Computed values

1. the reaction Rh(Me-amd)(CO)2* → Rh(Me-amd)(CO)* + CO* on Rh(111) precovered with 11.4 Al per nm², 1.57 nm² cell, Me-amd: N,N'-dimethylacetamidinate: optB88-vdW//rev-vdW-DF2 (remark: the same calculation in rev-vdW-DF2 missed its lab check on clean surfaces' barriers; the surface itself rearranges; the layer rearranges into a higher form than its reference, and a lower one may exist; an adsorbed state may be short-lived; it may split as it lands; the layer has a lower arrangement that the search missed; the barrier may be far too high, as the path may not begin at the reactant's lowest pose; the search may have missed a lower arrangement of the layer; only an estimate, as no saddle converged) energy barrier for the surface reaction from the adsorbed initial state 0.53 eV
2. MoO₂F₂* → MoO₂F* + F* on Mo(110) precovered with 14.3 Zn/nm², 1.12 nm² cell: r2SCAN+rVV10//rev-vdW-DF2 (remark: the same calculation in rev-vdW-DF2 missed its lab check on clean surfaces' barriers) energy barrier for the surface reaction from the adsorbed initial state 0.60 eV, transition-state energy referenced to the vapor-phase reactant -1.07 eV, ΔETS relative to the clean surface (gas-phase reference for both) 3.03 eV
3. reaction Cu(hfac)(vtms)* → Cu(vtms)* + hfac* on Al-terminated θ-CuAl2(001) precovered with 1.6 CH3CH(CH2)CH3 per nm², 1.83 nm² cell, hfac: hexafluoroacetylacetonate, vtms: vinyltrimethylsilane, SiC5H12: rev-vdW-DF2 (remark: this method missed its lab check on clean surfaces' barriers; the layer has a lower arrangement that the search missed) energy barrier for the surface reaction from the adsorbed initial state 0.24 eV, transition-state energy referenced to the vapor-phase reactant -3.37 eV
4. the reaction SiI3OH* → SiI3* + OH* on Si-terminated Mo5Si3(110): optB88-vdW//rev-vdW-DF2 (remark: the same calculation in rev-vdW-DF2 missed its lab check; an adsorbed state has a lower form, perhaps behind a barrier; the path may rise further; only an estimate, as no saddle converged) energy barrier for the surface reaction from the adsorbed initial state 0.19 eV
5. SiH₄* → SiH₃* + H* on Ir(211) precovered with 14.6 F/nm², 1.09 nm² cell: RPBE//rev-vdW-DF2 (remark: the layer rearranges into a lower form than its reference; it may split as it lands; the layer has a lower arrangement that the search missed; counts from the reactant's rearranged layer; the top may be too high, as its layer is in a higher form than the reactant's; the barrier may be too low, as DFT didn't follow the whole path; the reactant is unbound in this method, so this means little) energy barrier for the surface reaction from the adsorbed initial state 1.55 eV
6. the reaction Hf(N(CH3)2)(NH3)(Cp)* → Hf(N(CH3)2)(Cp)* + NH3* on Hf/N-terminated HfN(100): optB88-vdW//rev-vdW-DF2 (remark: the same calculation in rev-vdW-DF2 missed its lab check) energy barrier for the surface reaction from the adsorbed initial state 0.20 eV
7. reaction Si₃H₈* → SiH₃SiHSiH₃* + H* on Ni-terminated δ-Ni₂Si(100) (axes b < a < c) precovered with 13.4 Si per nm², 1.05 nm² cell: r2SCAN+rVV10//rev-vdW-DF2 (remark: the same calculation in rev-vdW-DF2 missed its lab check on clean surfaces' barriers) energy barrier for the surface reaction from the adsorbed initial state 0.31 eV, transition-state energy referenced to the vapor-phase reactant -0.28 eV
8. reaction Ni(iPr-amd)2* → Ni(CH3CH(CH3)NC(CH2)NCH(CH3)CH3)(iPr-amd)* + H* on Ni/Si-terminated NiSi(111) precovered with 7.8 Ni per nm², 1.54 nm² cell, iPr-amd: N,N'-diisopropylacetamidinate: rev-vdW-DF2 (remark: this method missed its lab check on clean surfaces' barriers; the surface itself rearranges; close to its periodic image, so may depend on the cell's size) energy barrier for the surface reaction from the adsorbed initial state 0.70 eV, transition-state energy referenced to the vapor-phase reactant -3.58 eV